KAgHfS3 [Cmcm] by HSE06 => heat of formation -1.3 eV/atom
Ni10PbSiAs2 [I4/mmm] by OFR2 (remark: doubtful: it includes the strain energy of another functional's geometry) => heat of formation -0.2 eV/atom
MgSc4AgZn2 [R-3m] by r2SCAN+SOC (remark: doubtful: it includes the strain energy of another functional's geometry) => heat of formation -0.3 eV/atom
HfTiSnS6 [Cm], ultrathin sheet, 1 layer by PET-OMat-S+D3(BJ) (machine-learned potential) => heat of formation -1.1 eV/atom